Calculated properties

Within r²SCAN, monoclinic SrHfGeO5 (C2/c, No. 15) is found to have a static dielectric constant of 16.

Within r2SCAN, with HSE06's ε∞, monoclinic Ba2Cu(AsO4)2 (C2/m, No. 12) is found to have a static dielectric constant of 7.

Within r2SCAN+rVV10, with HSE06's ε∞, trigonal Zn3MnS4 (P3m1, No. 156) is found to have a static dielectric constant of 8.

Within r2SCAN+U, with HSE06's ε∞, monoclinic CuAs2O6 (C2/m, No. 12) is found to have a static dielectric constant of 11.